DFT results

With harmonic transition-state theory on optB88-vdW//rev-vdW-DF2, we obtain for the reaction MoO(EtCp)* → MoO* + (EtCp)* on Mo(110) (remark: the same calculation in rev-vdW-DF2 missed its lab check on barriers; the saddle has no imaginary mode on a rigid slab) a log₁₀ of the forward rate constant kf (s⁻¹) at 200 °C of 3.4, a log₁₀ of the forward rate constant kf (s⁻¹) at 300 °C of 4.9, a log₁₀ of the forward rate constant kf (s⁻¹) at 400 °C of 6.0 and a log₁₀(k_−1/s⁻¹), reverse step, per site with θ = 1 for each reacting adsorbate, T = 300 °C of 8.9.
Calculations on Zn on Al's site in wurtzite AlN in P63mc (in its lowest form at each charge) with HSE06 (remark: not checked against measurements) yield an ε(+1/0) − E_VBM at ΔV/V = -1.5% (hydrostatic) of 0.119 eV, an ε(+1/0) − E_VBM at ΔV/V = +1.5% (hydrostatic) of 0.138 eV, an ε(+1/0) − E_VBM at -2% biaxial (001) strain of 0.354 eV, a (+1/0) charge transition level above the VBM at -1% strain under uniaxial stress along [100], most favorable defect orientation of 0.199 eV and a (+1/0) charge transition level above the VBM at +1% strain under uniaxial stress along [100], most favorable defect orientation of 0.126 eV.